Simulation summary

orthorhombic Cs<sub>2</sub>LiSrCl<sub>5</sub> (Cmc2<sub>1</sub>)
functional: r2SCAN+rVV10
electron density-of-states effective mass: 0.53 m₀
conduction band effective density of states N<sub>c</sub> at 300 K: 9.5e+18 cm^-3
ΔE to next CB: 0.08 eV
hole effective mass m<sub>h</sub>*: 13 m₀
DOS effective mass m*<sub>DOS</sub> (holes): 10 m₀
effective density of states for holes at T = 300 K: 8.4e+20 cm^-3

LiCe2N3 (Immm)
functional: r²SCAN
electron density-of-states effective mass: 18 m₀
conduction band effective density of states N<sub>c</sub> at 300 K: 1.9e+21 cm^-3
ΔE to next CB: 0.02 eV
hole effective mass m<sub>h</sub>*: 1.0 m₀
DOS effective mass m*<sub>DOS</sub> (holes): 1.4 m₀
effective density of states for holes at T = 300 K: 4e+19 cm^-3

triclinic C<sub>9</sub>H<sub>16</sub>B<sub>9</sub>CoP<sub>2</sub> (P-1)
functional: r2SCAN+rVV10
electron density-of-states effective mass: 4.2 m₀
conduction band effective density of states N<sub>c</sub> at 300 K: 2.1e+20 cm^-3
ΔE to next CB: 0.07 eV
hole effective mass m<sub>h</sub>*: 8.8 m₀
DOS effective mass m*<sub>DOS</sub> (holes): 6.9 m₀
effective density of states for holes at T = 300 K: 4.5e+20 cm^-3

Li2AgCuS2 (Ibam)
functional: r²SCAN
electron density-of-states effective mass: 0.50 m₀
conduction band effective density of states N<sub>c</sub> at 300 K: 8.9e+18 cm^-3
ΔE to next CB: 0.43 eV
hole effective mass m<sub>h</sub>*: 1.0 m₀
DOS effective mass m*<sub>DOS</sub> (holes): 1.6 m₀
effective density of states for holes at T = 300 K: 5.3e+19 cm^-3

tetragonal LiYOSe (P4/nmm)
functional: r²SCAN
electron density-of-states effective mass: 2.8 m₀
conduction band effective density of states N<sub>c</sub> at 300 K: 1.2e+20 cm^-3
ΔE to next CB: 0.00 eV
hole effective mass m<sub>h</sub>*: 0.71 m₀
DOS effective mass m*<sub>DOS</sub> (holes): 3.6 m₀
effective density of states for holes at T = 300 K: 1.7e+20 cm^-3

Rb2PmSmTe4 (P2/m)
functional: r2SCAN+rVV10
electron density-of-states effective mass: 1.2 m₀
conduction band effective density of states N<sub>c</sub> at 300 K: 3.4e+19 cm^-3
ΔE to next CB: 0.00 eV
hole effective mass m<sub>h</sub>*: 0.54 m₀
DOS effective mass m*<sub>DOS</sub> (holes): 1.1 m₀
effective density of states for holes at T = 300 K: 2.7e+19 cm^-3

tetragonal InCrAsO<sub>6</sub> (P4<sub>2</sub>nm)
functional: r2SCAN+U
electron density-of-states effective mass: 5.7 m₀
conduction band effective density of states N<sub>c</sub> at 300 K: 3.4e+20 cm^-3
separation between the lowest conduction band and the next one of the same spin: 0.00 eV
absolute energy difference between the majority- and minority-spin conduction band edges: 1.85 eV
hole effective mass m<sub>h</sub>*: 2.7 m₀
DOS effective mass m*<sub>DOS</sub> (holes): 2.7 m₀

KTlTcCl6 (P-31c)
functional: r2SCAN+rVV10
electron density-of-states effective mass: 18 m₀
conduction band effective density of states N<sub>c</sub> at 300 K: 1.8e+21 cm^-3
separation between the lowest conduction band and the next one of the same spin: 0.00 eV
hole effective mass m<sub>h</sub>*: 3.1 m₀
DOS effective mass m*<sub>DOS</sub> (holes): 4.3 m₀
effective density of states for holes at T = 300 K: 2.2e+20 cm^-3

rhombohedral Ba<sub>3</sub>V(BO<sub>3</sub>)<sub>3</sub> (R-3)
functional: r2SCAN+U
electron density-of-states effective mass: 8.2 m₀
conduction band effective density of states N<sub>c</sub> at 300 K: 5.9e+20 cm^-3
separation between the lowest conduction band and the next one of the same spin: 0.09 eV
absolute energy difference between the majority- and minority-spin conduction band edges: 1.26 eV
hole effective mass m<sub>h</sub>*: 45 m₀
DOS effective mass m*<sub>DOS</sub> (holes): 16 m₀

rhombohedral Pa<sub>2</sub>O<sub>4</sub>S (R-3m)
functional: r²SCAN
electron density-of-states effective mass: 13 m₀
conduction band effective density of states N<sub>c</sub> at 300 K: 1.1e+21 cm^-3
ΔE to next CB: 0.04 eV
hole effective mass m<sub>h</sub>*: 0.97 m₀
DOS effective mass m*<sub>DOS</sub> (holes): 2.3 m₀
effective density of states for holes at T = 300 K: 8.5e+19 cm^-3

tetragonal Cs<sub>2</sub>CuHgF<sub>6</sub> (I4/mmm)
functional: r²SCAN
electron density-of-states effective mass: 2.4 m₀
conduction band effective density of states N<sub>c</sub> at 300 K: 9.1e+19 cm^-3
separation between the lowest conduction band and the next one of the same spin: 1.81 eV
absolute energy difference between the majority- and minority-spin conduction band edges: 0.66 eV
hole effective mass m<sub>h</sub>*: 4.1 m₀
DOS effective mass m*<sub>DOS</sub> (holes): 3.2 m₀

6H-Ba<sub>3</sub>NiRu<sub>2</sub>O<sub>9</sub>
functional: r2SCAN+U
electron density-of-states effective mass: 7.5 m₀
conduction band effective density of states N<sub>c</sub> at 300 K: 5.2e+20 cm^-3
separation between the lowest conduction band and the next one of the same spin: 0.00 eV
hole effective mass m<sub>h</sub>*: 6.3 m₀
DOS effective mass m*<sub>DOS</sub> (holes): 10 m₀
effective density of states for holes at T = 300 K: 8.1e+20 cm^-3

tetragonal K<sub>2</sub>CaZr(C<sub>2</sub>O<sub>4</sub>)<sub>4</sub>·8H<sub>2</sub>O (I-4)
functional: r2SCAN+rVV10
electron density-of-states effective mass: 8.4 m₀
conduction band effective density of states N<sub>c</sub> at 300 K: 6.1e+20 cm^-3
ΔE to next CB: 0.41 eV
hole effective mass m<sub>h</sub>*: 6.8 m₀
DOS effective mass m*<sub>DOS</sub> (holes): 16 m₀
effective density of states for holes at T = 300 K: 1.7e+21 cm^-3

monoclinic PdF<sub>4</sub> (P2/c)
functional: r2SCAN+rVV10
electron density-of-states effective mass: 6.4 m₀
conduction band effective density of states N<sub>c</sub> at 300 K: 4.1e+20 cm^-3
ΔE to next CB: 0.21 eV
hole effective mass m<sub>h</sub>*: 4.2 m₀
DOS effective mass m*<sub>DOS</sub> (holes): 4.0 m₀
effective density of states for holes at T = 300 K: 2e+20 cm^-3

NaTh2P3 (Immm)
functional: r2SCAN+rVV10
electron density-of-states effective mass: 0.41 m₀
conduction band effective density of states N<sub>c</sub> at 300 K: 6.5e+18 cm^-3
ΔE to next CB: 1.29 eV
hole effective mass m<sub>h</sub>*: 0.58 m₀
DOS effective mass m*<sub>DOS</sub> (holes): 1.7 m₀
effective density of states for holes at T = 300 K: 5.7e+19 cm^-3

triclinic C<sub>13</sub>H<sub>10</sub>N<sub>4</sub>O<sub>4</sub> (P-1)
functional: r2SCAN+rVV10
electron density-of-states effective mass: 4.4 m₀
conduction band effective density of states N<sub>c</sub> at 300 K: 2.3e+20 cm^-3
ΔE to next CB: 0.06 eV
hole effective mass m<sub>h</sub>*: 5.6 m₀
DOS effective mass m*<sub>DOS</sub> (holes): 7.9 m₀
effective density of states for holes at T = 300 K: 5.6e+20 cm^-3

monoclinic Cs<sub>3</sub>PmTm<sub>2</sub>Te<sub>6</sub> (C2/m)
functional: r2SCAN+rVV10
electron density-of-states effective mass: 1.2 m₀
conduction band effective density of states N<sub>c</sub> at 300 K: 3.3e+19 cm^-3
ΔE to next CB: 0.28 eV
hole effective mass m<sub>h</sub>*: 0.53 m₀
DOS effective mass m*<sub>DOS</sub> (holes): 1.1 m₀
effective density of states for holes at T = 300 K: 2.7e+19 cm^-3

monoclinic Fe<sub>4</sub>O<sub>3</sub>F<sub>5</sub> (Pc)
functional: r2SCAN+U
electron density-of-states effective mass: 32 m₀
conduction band effective density of states N<sub>c</sub> at 300 K: 4.6e+21 cm^-3
separation between the lowest conduction band and the next one of the same spin: 0.19 eV
DOS effective mass m*<sub>DOS</sub> (holes): 22 m₀
effective density of states for holes at T = 300 K: 2.5e+21 cm^-3
spacing between the uppermost valence band and the next one of like spin: 1.15 eV

rhombohedral KRa<sub>2</sub>Ni<sub>2</sub>F<sub>9</sub> (R3m)
functional: r2SCAN+U
electron density-of-states effective mass: 11 m₀
conduction band effective density of states N<sub>c</sub> at 300 K: 9.3e+20 cm^-3
separation between the lowest conduction band and the next one of the same spin: 0.06 eV
absolute energy difference between the majority- and minority-spin conduction band edges: 0.07 eV
DOS effective mass m*<sub>DOS</sub> (holes): 30 m₀
effective density of states for holes at T = 300 K: 4e+21 cm^-3

Ba2ScInS5 (Cmc21)
functional: r2SCAN+rVV10
electron density-of-states effective mass: 0.73 m₀
conduction band effective density of states N<sub>c</sub> at 300 K: 1.6e+19 cm^-3
ΔE to next CB: 0.19 eV
hole effective mass m<sub>h</sub>*: 1.9 m₀
DOS effective mass m*<sub>DOS</sub> (holes): 2.4 m₀
effective density of states for holes at T = 300 K: 9.1e+19 cm^-3

monoclinic Na<sub>3</sub>TlCl<sub>6</sub> (C2)
functional: r2SCAN+rVV10
electron density-of-states effective mass: 1.2 m₀
conduction band effective density of states N<sub>c</sub> at 300 K: 3.4e+19 cm^-3
ΔE to next CB: 4.14 eV
hole effective mass m<sub>h</sub>*: 3.0 m₀
DOS effective mass m*<sub>DOS</sub> (holes): 3.8 m₀
effective density of states for holes at T = 300 K: 1.9e+20 cm^-3

monoclinic K<sub>2</sub>CoCl<sub>2</sub>F<sub>2</sub> (C2/m)
functional: r2SCAN+U
electron density-of-states effective mass: 19 m₀
conduction band effective density of states N<sub>c</sub> at 300 K: 2.1e+21 cm^-3
separation between the lowest conduction band and the next one of the same spin: 0.55 eV
absolute energy difference between the majority- and minority-spin conduction band edges: 1.36 eV
hole effective mass m<sub>h</sub>*: 21 m₀
DOS effective mass m*<sub>DOS</sub> (holes): 11 m₀

CsNpTe2Cl (P21/m)
functional: r2SCAN+rVV10
electron density-of-states effective mass: 8.7 m₀
conduction band effective density of states N<sub>c</sub> at 300 K: 6.4e+20 cm^-3
separation between the lowest conduction band and the next one of the same spin: 0.05 eV
hole effective mass m<sub>h</sub>*: 3.1 m₀
DOS effective mass m*<sub>DOS</sub> (holes): 5.1 m₀
effective density of states for holes at T = 300 K: 2.9e+20 cm^-3

monoclinic C<sub>15</sub>H<sub>18</sub>Cl<sub>2</sub>S<sub>2</sub> (C2/c)
functional: r2SCAN+rVV10
electron density-of-states effective mass: 5.8 m₀
conduction band effective density of states N<sub>c</sub> at 300 K: 3.5e+20 cm^-3
ΔE to next CB: 0.00 eV
hole effective mass m<sub>h</sub>*: 9.7 m₀
DOS effective mass m*<sub>DOS</sub> (holes): 10 m₀
effective density of states for holes at T = 300 K: 8.4e+20 cm^-3